At the CHGNet 0.3.0 (machine-learned potential) level, β-titanium (remark: doubtful: the cell is unstable against strain in DFT) shows an elastic stiffness constant C<sub>11</sub> of 65.71 GPa, an elastic stiffness constant C<sub>12</sub> of 73.63 GPa and an elastic stiffness constant C<sub>44</sub> of 16.13 GPa.

According to GGA-PBE, rocksalt germanium telluride has an elastic stiffness constant C<sub>11</sub> of 153.1 GPa.

According to PET-MAD-S 1.6 (machine-learned potential), Zn in R-3m (remark: doubtful: it relaxed to a cell whose proportions differ from the given one's by over 8%) has an elastic stiffness constant C<sub>11</sub> of 64.38 GPa, an elastic stiffness constant C<sub>12</sub> of 78.99 GPa, an elastic stiffness constant C<sub>13</sub> of 68.83 GPa, an elastic stiffness constant C<sub>33</sub> of 79.65 GPa and an elastic stiffness constant C<sub>44</sub> of -16.08 GPa.

At the PET-OMat-S (machine-learned potential) level, Cu1 N4 Sc2 Si1 in No. 187 shows an elastic stiffness constant C<sub>11</sub> of 176.7 GPa, an elastic stiffness constant C<sub>12</sub> of 189.5 GPa, an elastic stiffness constant C<sub>13</sub> of 135.1 GPa, an elastic stiffness constant C<sub>33</sub> of 237.3 GPa and an elastic stiffness constant C<sub>44</sub> of 51.23 GPa.

According to GGA-PBE, Sc<sub>3</sub>InN<sub>4</sub> in Pm-3m, cubic (remark: doubtful) has an elastic stiffness constant C<sub>11</sub> of 332.9 GPa, a Hill-averaged Poisson ratio of 0.219 and a polycrystalline longitudinal sound velocity of 8.233 km/s.

According to PET-OMat-S (machine-learned potential), Hf<sub>2</sub>InS<sub>3</sub> in P-3m1, trigonal has an elastic stiffness constant C<sub>11</sub> of 108.1 GPa, an elastic stiffness constant C<sub>12</sub> of 37.59 GPa, an elastic stiffness constant C<sub>13</sub> of 15.39 GPa, an elastic stiffness constant C<sub>33</sub> of 35.76 GPa and an elastic stiffness constant C<sub>44</sub> of -7.03 GPa.

According to PET-OMAD-S (machine-learned potential), InBN<sub>2</sub> in P3m1, trigonal (remark: doubtful: the cell is unstable against strain in DFT) has an elastic stiffness constant C<sub>11</sub> of 85.99 GPa, an elastic stiffness constant C<sub>12</sub> of 259.1 GPa, an elastic stiffness constant C<sub>13</sub> of 109.6 GPa, an elastic stiffness constant C<sub>33</sub> of 544.1 GPa and an elastic stiffness constant C<sub>44</sub> of 62.63 GPa.

According to SevenNet-l3i5 (machine-learned potential), Cu<sub>2</sub>OSe in R-3m, rhombohedral has an elastic stiffness constant C<sub>11</sub> of 149.3 GPa, an elastic stiffness constant C<sub>12</sub> of 142.0 GPa, an elastic stiffness constant C<sub>13</sub> of 106.2 GPa, an elastic stiffness constant C<sub>33</sub> of 171.3 GPa and an elastic stiffness constant C<sub>44</sub> of 2.73 GPa.

At the PET-OMat-S (machine-learned potential) level, RuNi in Pm-3m (remark: doubtful: the cell is unstable against strain in DFT) shows an elastic stiffness constant C<sub>11</sub> of 239.5 GPa, an elastic stiffness constant C<sub>12</sub> of 266.1 GPa and an elastic stiffness constant C<sub>44</sub> of 178.6 GPa.

At the PET-OMAD-S (machine-learned potential) level, LiRhPdBi in F-43m, cubic shows an elastic stiffness constant C<sub>11</sub> of 87.92 GPa, an elastic stiffness constant C<sub>12</sub> of 130.1 GPa and an elastic stiffness constant C<sub>44</sub> of 48.00 GPa.

According to rev-vdW-DF2, SrSnO2 in P4mm (remark: doubtful: the cell is unstable against strain in DFT) has an elastic stiffness constant C<sub>11</sub> of 82.86 GPa, an elastic stiffness constant C<sub>12</sub> of 105.6 GPa, an elastic stiffness constant C<sub>13</sub> of 41.94 GPa, an elastic stiffness constant C<sub>33</sub> of 31.91 GPa and an elastic stiffness constant C<sub>44</sub> of 27.55 GPa.

According to PW91, TiGe in F-43m (remark: doubtful: the cell is unstable against strain in DFT) has an elastic stiffness constant C<sub>11</sub> of 64.81 GPa, an elastic stiffness constant C<sub>12</sub> of 72.81 GPa and an elastic stiffness constant C<sub>44</sub> of -5.87 GPa.

At the PET-OMat-S (machine-learned potential) level, Fe2PCl in P-4m2 shows an elastic stiffness constant C<sub>11</sub> of 73.38 GPa, an elastic stiffness constant C<sub>12</sub> of -1.43 GPa, an elastic stiffness constant C<sub>13</sub> of 0.46 GPa, an elastic stiffness constant C<sub>33</sub> of 210.2 GPa and an elastic stiffness constant C<sub>44</sub> of 24.77 GPa.

According to SevenNet-l3i5 (machine-learned potential), Mg<sub>4</sub>CI<sub>4</sub> in I4/mmm, tetragonal (remark: doubtful: it relaxed to a cell whose proportions differ from the given one's by over 8%) has an elastic stiffness constant C<sub>11</sub> of -411.1 GPa, an elastic stiffness constant C<sub>12</sub> of 510.8 GPa, an elastic stiffness constant C<sub>13</sub> of 35.61 GPa, an elastic stiffness constant C<sub>33</sub> of 70.87 GPa and an elastic stiffness constant C<sub>44</sub> of -70.64 GPa.

At the CHGNet 0.3.0 (machine-learned potential) level, bcc antimony shows an elastic stiffness constant C<sub>11</sub> of 25.64 GPa, an elastic stiffness constant C<sub>12</sub> of 34.96 GPa and an elastic stiffness constant C<sub>44</sub> of -7.93 GPa.

According to MACE-MPA-0 (machine-learned potential), CaAuNiP<sub>2</sub> in I-4m2, tetragonal has an elastic stiffness constant C<sub>11</sub> of 104.8 GPa, an elastic stiffness constant C<sub>12</sub> of 104.1 GPa, an elastic stiffness constant C<sub>13</sub> of 89.03 GPa, an elastic stiffness constant C<sub>33</sub> of 179.4 GPa and an elastic stiffness constant C<sub>44</sub> of -30.41 GPa.

At the PET-OMat-S (machine-learned potential) level, Zr2Si4CGe5 in P3m1 shows an elastic stiffness constant C<sub>11</sub> of 73.49 GPa, an elastic stiffness constant C<sub>12</sub> of 54.75 GPa, an elastic stiffness constant C<sub>13</sub> of 63.73 GPa, an elastic stiffness constant C<sub>33</sub> of 172.4 GPa and an elastic stiffness constant C<sub>44</sub> of -4.94 GPa.

According to GGA-PBE, Pb2HfTiO6 in R3m (remark: doubtful: the cell is unstable against strain in DFT) has an elastic stiffness constant C<sub>11</sub> of 226.9 GPa, an elastic stiffness constant C<sub>12</sub> of 101.5 GPa, an elastic stiffness constant C<sub>13</sub> of 63.94 GPa, an elastic stiffness constant C<sub>33</sub> of 189.4 GPa and an elastic stiffness constant C<sub>44</sub> of -1.76 GPa.

At the DFT-LDA level, lead titanate (PbTiO<sub>3</sub>) in R3m, rhombohedral (remark: doubtful: the cell is unstable against strain in DFT) shows an elastic stiffness constant C<sub>11</sub> of 287.1 GPa, an elastic stiffness constant C<sub>12</sub> of 114.4 GPa, an elastic stiffness constant C<sub>13</sub> of 78.88 GPa, an elastic stiffness constant C<sub>33</sub> of 232.3 GPa and an elastic stiffness constant C<sub>44</sub> of -42.25 GPa.

At the DFT-LDA level, cadmium sulfide (CdS) in P3<sub>2</sub>21, trigonal (remark: doubtful: the cell is unstable against strain in DFT) shows an elastic stiffness constant C<sub>11</sub> of 7.89 GPa, an elastic stiffness constant C<sub>12</sub> of -50.45 GPa, an elastic stiffness constant C<sub>13</sub> of -21.26 GPa, an elastic stiffness constant C<sub>33</sub> of 66.45 GPa and an elastic stiffness constant C<sub>44</sub> of 29.00 GPa.

Experimentally, Cu2O (Pn-3m) has a C11 of 121 GPa, a C12 of 108.6 GPa (cuprite, 293 K), a Poisson's ratio of 0.453 (Cu2O type, 293 K, Hill average from single-crystal elastic constants, ultrasonic pulse), a longitudinal speed of sound of 4.5 km/s (single crystal) and a Debye temperature of 188 K (cuprite, 298 K). At the GGA-PBEsol level, cuprous oxide (Cu<sub>2</sub>O) in Pn-3m, cubic (remark: doubtful) shows an elastic stiffness constant C<sub>11</sub> of 140.0 GPa, an elastic stiffness constant C<sub>12</sub> of 125.1 GPa, a Hill-averaged Poisson ratio of 0.479, a polycrystalline longitudinal sound velocity of 4.683 km/s, an aggregate shear-wave velocity V<sub>S</sub> of 0.945 km/s and an elastic Debye temperature θ<sub>D</sub> of 138.0 K.

According to SevenNet-0 (machine-learned potential), PbSi<sub>4</sub>Ge<sub>5</sub> in I-4m2, tetragonal has an elastic stiffness constant C<sub>11</sub> of 88.76 GPa, an elastic stiffness constant C<sub>12</sub> of 42.87 GPa, an elastic stiffness constant C<sub>13</sub> of 46.68 GPa, an elastic stiffness constant C<sub>33</sub> of 75.34 GPa and an elastic stiffness constant C<sub>44</sub> of -1.77 GPa.

According to PBEsol+D3, Mg3PbF8 in Pm-3m (remark: doubtful: the cell is unstable against strain in DFT) has an elastic stiffness constant C<sub>11</sub> of 213.2 GPa, an elastic stiffness constant C<sub>12</sub> of 59.26 GPa and an elastic stiffness constant C<sub>44</sub> of -6.09 GPa.

At the rVV10 level, InBP2 in P-6m2 (remark: doubtful: the cell is unstable against strain in DFT) shows an elastic stiffness constant C<sub>11</sub> of 103.7 GPa, an elastic stiffness constant C<sub>12</sub> of 144.5 GPa, an elastic stiffness constant C<sub>13</sub> of 6.62 GPa, an elastic stiffness constant C<sub>33</sub> of 18.02 GPa and an elastic stiffness constant C<sub>44</sub> of 2.41 GPa.